Simulation summary

## slab of Si0.5Ge0.5(100) with OH and H bonded to the Si and Ge atoms of each dimer, respectively, on alternating sides of the row, etch step (*Ge)(*GeH)(*Si)Si(OH) + HCl(g) → (*Ge)(*GeH)SiCl(OH) + *SiH (HCl breaking the Si-Si back bond), at the Si that starts bonded to O at 1.66, Si at 2.36, Ge at 2.40 and Ge at 2.47 Å, whose 2.36 Å bond breaks, 1.22 nm² cell
HSE06-D3(BJ)//r2SCAN+rVV10 with a ωB97M-V cluster correction results
remark: r2SCAN+rVV10 missed its lab check on barriers; a lower path may exist; one random arrangement of the alloy
activation barrier (from the adsorbed state): 1.66 eV
transition-state energy (relative to the separated reactants): 1.19 eV
reverse barrier: 1.86 eV

## clean (0001) facet of Ru, reaction Hf(NMe2)4 → C8H23HfN4* + H* (by C-H scission; Hf(NMe2)4 = tetrakis(dimethylamido)hafnium) at a full inhibitor layer of hexafluoroacetylacetone (enol) (bound by Hhfac → C5HO2F6* + ½ H2; 2.5 per nm²), 1.57 nm² cell
rev-vdW-DF2//r2SCAN+rVV10 results
remark: not checked against measurements; a product has no bond to the surface, and might desorb; the inhibitors move aside, over an unknown barrier
reaction energy (from the separated reactants to the adsorbed products): -1.04 eV

## gaseous [Al(SiH3)3]2
PBE0-D3(BJ) results
dipole moment: 0.90 D
HOMO energy: -7.18 eV
theoretical HOMO-LUMO gap: 5.23 eV
zero-point energy: 389.2 kJ/mol
standard entropy at 298 K: 635 J/(mol K)
harmonic wavenumber of the strongest infrared band: 846 cm-1

## V_Si near the interface of 4H-SiC with SiO2 on both polar c-plane faces, 3.2 Å into the 4H-SiC from interface 1, the Si face, (0001), of 4H-SiC against SiO2, at a site bonded to 4 C
HSE results
remark: one site in one model; the defect moves or rebonds away from this site; this method missed its lab check
effective correlation energy U (charge +1): 1.14 eV
effective correlation energy U (charge 0): -0.84 eV
effective correlation energy U (charge -1): 0.67 eV

## InGaZnO4 (P2/m), F_O–F_i pair, Ga and Zn ordered in rows, charge +1, spin 1/2, on the O site with 2 Ga and 2 Zn at a mean 1.99 Å, about C1 symmetry, nucleus: Ga with 4 O at 1.81 to 1.86 Å, 1.81 Å from the atom with the most spin
DD-PBE0 on HSE06 geometries results
remark: the isotropic part lacks core polarization
isotropic ⁶⁹Ga hyperfine coupling a: -63.2 MHz
axial ⁶⁹Ga hyperfine coupling b (A∥ = a + 2b): -0.92 MHz

## bilayer of α-In2Se3-type In2S3 (fourfold side up) on α-In2Se3-type In2S3 (fourfold side down) midway between AbBcA BcAaB and AbBcA CaBbC stacking, sites lettered from the bottom, anions in capitals
r2SCAN+rVV10 results
remark: not checked against measurements
energy relative to AbBcA BcAaB stacking: 20.19 meV per unit cell
interlayer spacing between the facing atomic planes: 3.134 Å

## quartz (SiO2) (P3221), N_O center, charge +1, spin 1, about C1 symmetry, nucleus: O with 2 Si at 1.58 to 1.63 Å, 2.67 Å from the atom with the most spin
DD-PBE0 on HSE06 geometries results
remark: HSE06, which gave the structure, may spread the hole too far
isotropic ¹⁷O hyperfine coupling a: -1.24 MHz
axial ¹⁷O hyperfine coupling b (A∥ = a + 2b): -2.91 MHz
quadrupole coupling eQVzz/h of ¹⁷O: -5.48 MHz
net spin on the atom (in its Voronoi cell): 0.032 electrons

## the reaction SiF3CH3* → CH3* + SiF3* on Si-terminated hexagonal MoSi2(10-11)
RPBE//rev-vdW-DF2 results
activation barrier from the adsorbed reactant: 2.39 eV
energy of the transition state relative to the gas-phase reactant: 2.48 eV

## an extra Mo atom in amorphous AlN, charge +2, Fermi level at mid-gap, mean over cells' lowest sites
r2SCAN+rVV10 on r2SCAN geometries results
remark: not checked against measurements; a learned potential made the glass
solution energy (against bulk Mo): 3.60 eV
solution energy (against a free Mo atom): -2.38 eV

## amorphous 1:3:6 indium-gallium-zinc oxide, In atom (bonded to 6 O; 3.78 Å from the defect) at an O vacancy holding one H (charge -1; as H on metal; the missing O was bonded to 1 In, 1 Ga and 2 Zn; nearest metals Ga at 1.9 Å, Zn at 2.0 Å, Zn at 2.3 Å, In at 2.9 Å and Zn at 3.5 Å)
r²SCAN results
remark: such values missed their lab check, which had only other elements; a learned potential made the glass; it may ionize in a larger cell; metals trap two of the electrons, and in HSE06 such forms are almost never as stable as charge +1; the sign means little, as η is near 1
quadrupole coupling C_Q of ¹¹⁵In: 193 MHz
field-gradient asymmetry η: 0.96

## clean (110) facet of Mo, reaction MoOCl4 → MoOCl3* + Cl* at a full inhibitor layer of (dimethylamino)trimethylsilane (bound by SiMe3(NMe2) → SiC5H14N* + ½ H2; 2.0 per nm²), 1.54 nm² cell, gas at 10 Pa
transition-state theory on optB88-vdW//r2SCAN+rVV10 results
remark: not checked against measurements; an upper limit; the inhibitors move aside, over an unknown barrier; with estimated vibrations
log10 of the reaction probability per collision (400 °C): 0.0

## gas-phase dissociative electron attachment e⁻ + MoCl2(NMe2) → MoCl2 + NMe2⁻
CCSD(T)//ωB97X-D3(BJ) results
remark: not checked against measurements
thermochemical threshold energy at 0 K: 3.00 eV